First-principles data

Within r2SCAN meta-GGA, the (001) LaRhBN surface (space group #129) (slab thickness = 22.4 Å) is found to have a vacuum work function of 1.78 eV.
Within r2SCAN+SOC, the (110) face of Ti-Ta-Mo-Ir compound TiTaMoIr (space group #216) (slab thickness = 6.6 Å) is found to have a vacuum work function of 4.63 eV.
Within DFT (PBEsol), the (101) face of Sr-Ag compound Sr8Ag (space group #139) (slab thickness = 8.4 Å) is found to have a vacuum work function of 2.53 eV.
The (10-11) face of Co-Cu compound CoCu6 (space group #166) (slab thickness = 10.8 Å) was studied in BEEF-vdW, where its vacuum work function equals 4.73 eV.
Within r2SCAN meta-GGA, the (110) surface of WMn2Si (space group Fm-3m) (6.1 Å film) (remark: doubtful) is found to have a vacuum work function of 4.62 eV.
The (010) face of Sc5ZrSb6 (scandium zirconium antimonide) (space group #12) (slab thickness = 6.1 Å) was studied in HSE06 hybrid DFT, where its vacuum work function equals 3.96 eV.
Within DFT (PBEsol), the (010) face of Ba-Pt-In-Sn compound BaPt2InSn (space group #11) (slab thickness = 9.3 Å) is found to have a vacuum work function of 3.66 eV.
The (10-10) face of BaLa2Se3 (barium lanthanum selenide) (space group #164) (slab thickness = 11.3 Å) was studied in AM05, where its vacuum work function equals 2.28 eV.
The (110) face of YWC2 (yttrium tungsten carbide) (space group #62) (slab thickness = 4.3 Å) was studied in r2SCAN meta-GGA, where its vacuum work function equals 3.65 eV.
Within r2SCAN meta-GGA, the (110) face of V-W-Fe compound V2WFe (space group #225) (slab thickness = 8.3 Å) (remark: doubtful: a missing or small moment may come from starting with too little spin, or none) is found to have a vacuum work function of 4.78 eV.
The (100) face of Mn-Fe compound MnFe7 (space group #65) (slab thickness = 5.6 Å) was studied in HSE12s (remark: doubtful), where its vacuum work function equals 3.27 eV.
The (10-10) face of La-Pd-Al compound La2Pd6Al (space group #164) (slab thickness = 5.0 Å) was studied in HSE06 hybrid DFT, where its vacuum work function equals 3.57 eV.
Within r2SCAN+rVV10, the (100) face of Mg-Cu compound MgCu5 (space group #12) (slab thickness = 11.6 Å) is found to have a vacuum work function of 4.41 eV.
The (100) face of Nb-Sn compound NbSn2 (space group #139) (slab thickness = 9.1 Å) was studied in DFT-LDA, where its vacuum work function equals 4.58 eV.
The (100) surface of Ru6Pt (space group C2/m) (4.4 Å film) was studied in DFT (PBEsol), where its vacuum work function equals 4.75 eV.
Within r2SCAN meta-GGA, the (10-10) face of Ca-Rh-Au compound Ca4RhAu3 (space group #166) (slab thickness = 7.2 Å) is found to have a vacuum work function of 2.84 eV.
Within rVV10, a nanosheet of CrPd2O6 (chromium palladium oxide) (space group #12) (N = 3 layers) is found to have a vacuum work function of 7.36 eV.
The (100) face of NbMoN (niobium molybdenum nitride) (space group #129) (slab thickness = 7.7 Å) was studied in HISS, where its vacuum work function equals 3.73 eV.
Within WC, the (101) surface of Sc2BiO2 (space group I4/mmm) (7.0 Å film) (remark: doubtful: the k-mesh, or the interpolation on it, may be too coarse) is found to have a vacuum work function of 2.79 eV.
The (110) face of Mn-Rh-Ga compound MnRh2Ga (space group #225) (slab thickness = 10.6 Å) was studied in r2SCAN meta-GGA, where its vacuum work function equals 4.60 eV.
Within mBEEF, the (010) face of Ti-Rh-Al compound TiRh6Al5 (space group #65) (slab thickness = 19.0 Å) is found to have a vacuum work function of 5.08 eV.
A (10-10) film of Zr6VGa2 (about 13 Å thick (on the ordered crystal's own axes), with Sn for the outermost Ga) was studied in DFT-LDA, where its vacuum work function equals 4.19 eV.
Within r2SCAN+SOC, the (10-10) surface of Mg3Ir2PdIn3 (space group P-62m) (6.6 Å film) is found to have a vacuum work function of 4.17 eV.
The (0001) face of Mg-Ir-Cu compound Mg4IrCu2 (space group #166) (slab thickness = 7.0 Å) was studied in TASK, where its vacuum work function equals 2.86 eV.